Calculated properties

[r2SCAN with HSE06 band edges] B-Ta2O5 (C2/c), Pd on Ta's site (remark: less sure for a partly filled d or f shell; the host's gap is unsure): donor level (1+/0) above E_v = 0.91 eV, donor level (1+/0) below E_c = 3.83 eV, acceptor level (0/1-) above E_v = 1.30 eV, acceptor level (0/1-) below E_c = 3.44 eV, double acceptor level (1-/2-) above E_v = 2.71 eV, double acceptor level (1-/2-) below E_c = 2.03 eV